DFT results

| Formula | System | Method | Remark | Indium 3d core-level binding energy minus its mean value in the film without defects [eV] |
|---|---|---|---|---|
| amorphous InGaZnO4 (cooled at 3 K/ps) | In atom (neighbours O at 2.00, 2.06 and 2.23 Å; H at 1.83 Å; nearest metal Zn at 3.24 Å; 1.83 Å from the defect) at an O vacancy holding one H (charge +1; as H on metal; the missing O was bonded to 2 In and 1 Zn; nearest metals Zn at 2.1 Å, In at 2.1 Å, In at 2.1 Å, Ga at 3.0 Å and Zn at 3.5 Å) | LAK ΔSCF on r2SCAN geometries | not checked against measurements; a learned potential made the glass; without the cell's charged background, about 0.2 eV higher per unit of positive charge | 0.45 |